First-principles data

We ran DFT-r2SCAN on SrMn2S4 (Fdd2) (at 600 K) and found that its 3rd-order/2nd-order force ratio in percent for thermal displacements with classical statistics is 29, its percent of heat-carrying phonon scattering due to four-phonon processes is 15 and its percentage contribution of tunneling to thermal conductivity is 21.
When monoclinic WO(P2O7) (C2/m, #12) (at 300 K) is calculated with r2SCAN+rVV10, the 3rd-order/2nd-order force ratio in percent for thermal displacements with classical statistics is 13, the percent of heat-carrying phonon scattering due to four-phonon processes is 21 and the percentage contribution of tunneling to thermal conductivity is 7.
We ran DFT-r2SCAN on rhombohedral LuBiO2 (R-3m, #166) (at 300 K) and found that its 3rd-order/2nd-order force ratio in percent for thermal displacements with classical statistics is 19, its percent of heat-carrying phonon scattering due to four-phonon processes is 12 and its percentage contribution of tunneling to thermal conductivity is 2.
We ran DFT-r2SCAN on CaTe2O5 (P21/c) (at 300 K) and found that its 3rd-order/2nd-order force ratio in percent for thermal displacements with classical statistics is 15, its percent of heat-carrying phonon scattering due to four-phonon processes is 14 and its percentage contribution of tunneling to thermal conductivity is 30.
When tetragonal Ba2Ca2As2O (I4/mmm, #139) (at 300 K) is calculated with r2SCAN+rVV10, the 3rd-order/2nd-order force ratio in percent for thermal displacements with classical statistics is 16, the percent of heat-carrying phonon scattering due to four-phonon processes is 8 and the percentage contribution of tunneling to thermal conductivity is 3.
We ran DFT-r2SCAN on rhombohedral LaGaO3 (at 300 K) and found that its 3rd-order/2nd-order force ratio in percent for thermal displacements with classical statistics is 15, its percent of heat-carrying phonon scattering due to four-phonon processes is 18 and its percentage contribution of tunneling to thermal conductivity is 16.
We ran DFT-r2SCAN on Ca2PtO4 (Pbam) (at 300 K) and found that its 3rd-order/2nd-order force ratio in percent for thermal displacements with classical statistics is 15, its percent of heat-carrying phonon scattering due to four-phonon processes is 7 and its percentage contribution of tunneling to thermal conductivity is 2.
We ran DFT-r2SCAN on Hf2NiRuSb2 (I-42d) (at 600 K) and found that its 3rd-order/2nd-order force ratio in percent for thermal displacements with classical statistics is 17, its percent of heat-carrying phonon scattering due to four-phonon processes is 5 and its percentage contribution of tunneling to thermal conductivity is 5.